{"formula": "CrI6O18Rb2", "sg": "No. 2", "xc": "PBE+U", "formation energy [eV/atom]": -1.15}
{"formula": "CsCu2Br3", "sg": "Cmcm", "xc": "SevenNet-0 (machine-learned potential)", "formation energy [eV/atom]": -0.90}
{"formula": "AgBr2Na", "sg": "No. 156", "xc": "DFT-PBEsol", "formation energy [eV/atom]": -1.02}
{"formula": "Sn2Pb3Si3", "sg": "P3m1", "xc": "MACE-MPA-0 (machine-learned potential)", "formation energy [eV/atom]": 0.33}
{"formula": "AlGaNP", "sg": "No. 187", "xc": "PET-OMAD-S (machine-learned potential)", "formation energy [eV/atom]": 0.01}
{"formula": "Sr2HfNbO6", "sg": "P4/mmm", "xc": "DFT (LDA)", "remark": "doubtful: it includes the strain energy of another functional's geometry", "formation energy [eV/atom]": -3.45}
{"formula": "ReSTe", "sg": "No. 160", "xc": "PBE+D3(BJ)", "formation energy [eV/atom]": -0.10}
{"formula": "Cr3P2Ru3", "sg": "No. 6", "xc": "PET-OMat-S (machine-learned potential)", "formation energy [eV/atom]": -0.07}
{"formula": "CGeSn2", "sg": "No. 115", "xc": "DFT (r2SCAN)", "formation energy [eV/atom]": 0.62}
{"formula": "Cr2N2NbW", "sg": "No. 129", "case": "P4/nmm chemical order, 50% hetero-pairs", "xc": "PET-OMat-S (machine-learned potential)", "formation energy [eV/atom]": -0.43}
{"formula": "MoTe2 (molybdenum ditelluride)", "case": "ultrathin sheet", "xc": "PET-OMAD-S (machine-learned potential)", "formation energy [eV/atom]": -0.22}
{"formula": "K2S5Si3Sr8", "sg": "No. 42", "xc": "SevenNet-l3i5 (machine-learned potential)", "formation energy [eV/atom]": -1.02}
{"formula": "ordered KBa1.5Sr1.5", "sg": "No. 160", "xc": "AM05", "formation energy [eV/atom]": 0.08}
{"formula": "HfSSe3Sn", "sg": "No. 156", "xc": "PET-MAD-S 1.6+D3(BJ) (machine-learned potential)", "formation energy [eV/atom]": -1.07}
{"formula": "In4Sb3P", "sg": "P-43m", "xc": "DFT-PBE", "formation energy [eV/atom]": -0.12}
{"formula": "K2HgAs", "sg": "P63/mmc", "xc": "DFT-PBEsol", "formation energy [eV/atom]": -0.24}